DFT results

Q: What does ωB97M-V/SMD//B3LYP-D4 give for Ge–O scission by HF(aq) + H3O⁺(aq) in the Ge(OH)2F-OSiH3 cluster representing the oxide of SiGe (3 extra explicit H2O, [preassociated etchant] = 1 M, associative alternative to the lowest-energy path found) (remark: this method missed its lab check)?
A: The ΔG‡(25 °C, largest rise from reactants or any earlier minimum) is 40.2 kJ/mol.

Task: estimate the r²SCAN on r²SCAN+rVV10 geometries result for a Hf atom (in C6H20HfN3O3Sn; bonded to 2 O and 3 N) of the adsorbed product of the step Sn-O-H* + Hf(NMe2)4 → Sn-O-Hf(NMe2)3* + HNMe2 (earlier: SnCl4 binds at O-H and loses Cl as HCl, then H2O replaces the grafted group's Cl with OH, releasing HCl (three times)) on α-cristobalite SiO2(101) with 4.9 single silanols per nm² (coverage 0.61 per nm²) (remark: the product may have lower forms).
Answer: Bader charge on Hf in the ground state 2.43 e, Bader charge of Hf with the core hole (hole charge included) 2.46 e and increase in the adsorbate's Bader electron population with the core hole (an overestimate of the charge transfer) 0.11

Task: estimate the scalar-relativistic Hartree-Fock result for the Se–Hg pair (neutral atoms, isolated) (lowest electronic state found, head-on collision, vs. center-of-mass energy) (remark: not checked against measurements).
Answer: distance of closest approach at 1 eV 2.229 Å, distance of closest approach at 3 eV 1.993 Å, distance of closest approach at 10 eV 1.714 Å, distance of closest approach at 30 eV 1.459 Å, distance of closest approach at 100 eV 1.181 Å and distance of closest approach at 300 eV 0.944 Å

Q: What does HSE06 on r²SCAN+rVV10 geometries give for the (010) 180° DW in polar Pca21-phase HfO2 (with the tetragonal pattern reversed and the polar layers in register, which is locally Pbca, strained across the polar axis by +1.5% along a and 0% along b) (remark: not checked against measurements)?
A: The σDW is 4.7 mJ/m² and the barrier for rigid one-step wall motion, O staying in its cation tetrahedron is 627.2 mJ/m².

Task: estimate the transition-state theory on optB88-vdW//r²SCAN+rVV10 result for the reaction Ru(PhEt)(Et-chd) → Ru(PhEt)* + Et-chd* (Ru(PhEt)(Et-chd) = (1-ethyl-1,4-cyclohexadiene)(ethylbenzene)ruthenium) at a full inhibitor layer of trimethoxy(propyl)silane (bound by Si(nPr)(OMe)3 → SiC5H13O2* + CH3O*; 1.7 per nm²) on bare TiN(100) (1.78 nm² cell, gas at 10 Pa) (remark: not checked against measurements; from a constrained structure, not a true saddle; its electronic state is in doubt; with estimated vibrations).
Answer: log k (base 10, k in s⁻¹) for the surface reaction from the adsorbed state at 250 °C -27.3

Task: estimate the rev-vdW-DF2 result for Ta(N(CH3)2)5(NH2) adsorbed on N-terminated ε-TaN(10-11) (remark: some starts fell apart, so it may be short-lived).
Answer: q_Bader(ads) -0.66 e, adsorbate-induced work function change, one adsorbate per 1.96 nm² -1.04 eV and upper end of the adsorbate's harmonic vibrational spectrum 3407 cm^-1

Task: estimate the rev-vdW-DF2 result for the Al[CH3CH(CH2)CH3]3Cl adsorbate on the Al-terminated Al3Ta(110) slab.
Answer: q_Bader(ads) -0.98 e, adsorbate-induced work function change, one adsorbate per 1.86 nm² 0.29 eV and upper end of the adsorbate's harmonic vibrational spectrum 3002 cm^-1

Task: estimate the ωB97X-D3(BJ) result for the transition state of the gas-phase oxidative addition Ru(dmbd)(CO)2 + NH3 → RuH(dmbd)(NH2)(CO)2 (singlet path; dmbd: 2,3-dimethylbutadiene).
Answer: bond-breaking N···H distance 1.67 Å, Mayer bond order (MBO) of the N–H bond being broken 0.30, r(Ru–N) for the bond being formed 2.15 Å, Mayer's bond order for the nascent ruthenium-nitrogen bond 0.63, r(Ru–H) for the bond being formed 1.61 Å and Mayer's bond order for the nascent ruthenium-hydrogen bond 0.58